With r2SCAN meta-GGA, we obtain for CsRbPtH2 (space group R3m) a CBM effective mass of 0.70 m_e.
With r2SCAN meta-GGA, we obtain for CdCu2Se2SiTe2 (space group Fmm2, No. 42) a CBM effective mass of 0.10 m_e.
With BLYP, we obtain for Al3AsSb2 (space group P3m1, No. 156) (remark: doubtful: the gap is so narrow that the bands may be inverted) a CBM effective mass of 0.06 m_e.
With r2SCAN meta-GGA, we obtain for BrINa4O (space group I4mm, No. 107) a CBM effective mass of 0.32 m_e.
Calculations on K2SSe5Sn2 (space group P1, No. 1) with DFT (PBEsol) yield a CBM effective mass of 0.50 m_e.
Calculations on BeS4SeZn4 (space group Imm2, No. 44) with optPBE-vdW yield a CBM effective mass of 0.19 m_e.
Calculations on RbIrSe2 (space group P-3m1) with TASK yield a CBM effective mass of 0.45 m_e.
Calculations on Cl6K2Pb (space group P-3m1, No. 164) with optB86b-vdW yield a CBM effective mass of 0.42 m_e.
With DFT-LDA, we obtain for LiHfIrSn (space group F-43m) a CBM effective mass of 1.08 m_e.
With r2SCAN+rVV10, we obtain for As4Se7Sn (space group P-3m1, No. 164) a CBM effective mass of 0.17 m_e.
With DFT-LDA, we obtain for SrInP (space group P3m1) a CBM effective mass of 0.24 m_e.
With HLE17, we obtain for Ba2HgTe2F2 (space group P-4m2) a CBM effective mass of 0.35 m_e.
Calculations on Al2As5GaIn2 (space group I-4m2, No. 119) with optB86b-vdW yield a CBM effective mass of 0.04 m_e.
Calculations on BCu2GaS4 (space group I-42m, No. 121) with DFT (PBEsol) (remark: doubtful) yield a CBM effective mass of 0.22 m_e.
With TASK, we obtain for AuCaO2 (space group C2/m, No. 12) a CBM effective mass of 0.43 m_e.
With WC, we obtain for KIrS2 (space group R-3m) a CBM effective mass of 0.38 m_e.
With r2SCAN meta-GGA, we obtain for AlO4ScZn (space group R3m, No. 160) a CBM effective mass of 0.43 m_e.
Calculations on H6Na5Rb (space group P-62m, No. 189) with r2SCAN meta-GGA yield a CBM effective mass of 0.59 m_e.
Calculations on Pb5STe4 (space group C2/m) with optB88-vdW (remark: doubtful) yield a CBM effective mass of 0.13 m_e.
Calculations on C3ClN (space group P21/m, No. 11) with vdW-DF3-opt1 yield a CBM effective mass of 1.04 m_e.
With r2SCAN meta-GGA, we obtain for In4AlN5 (space group R3m) a CBM effective mass of 0.05 m_e.
Calculations on BLiS2 (space group I-42d, No. 122) with HSE06 hybrid DFT yield a CBM effective mass of 0.40 m_e.
With r2SCAN+D3(BJ)-ATM, we obtain for Ca6S4SeTe (space group C2, No. 5) (remark: doubtful) a CBM effective mass of 0.41 m_e.
Calculations on MgS5Zn4 (space group I-4m2, No. 119) with DFT (PBEsol) yield a CBM effective mass of 0.18 m_e.
With DFT-LDA, we obtain for CsKTe (space group P4/nmm) a CBM effective mass of 0.24 m_e.
Calculations on HfSiGe2O8 (space group Cmm2) with DFT (PBEsol) yield a CBM effective mass of 0.34 m_e.
Calculations on CaHgO2 (space group P63/mmc, No. 194) with r2SCAN meta-GGA yield a CBM effective mass of 0.58 m_e.
Calculations on In2Ga2TeSeS2 (space group Cm) with rVV10 (remark: doubtful: the gap is so narrow that the bands may be inverted) yield a CBM effective mass of 0.08 m_e.
With r2SCAN meta-GGA, we obtain for BaF6VZn (space group P312, No. 149) a CBM effective mass of 0.56 m_e.
Calculations on Cl2HY (space group P63/mmc, No. 194) with optB88-vdW yield a CBM effective mass of 1.30 m_e.
With r2SCAN meta-GGA, we obtain for BaSe3 (space group Pc, No. 7) (remark: doubtful: it relaxed to a cell whose proportions differ from the given one's by over 8%) a CBM effective mass of 0.56 m_e.
Calculations on Tl2AsF5 (space group I4mm) with DFT (PBEsol) yield a CBM effective mass of 0.62 m_e.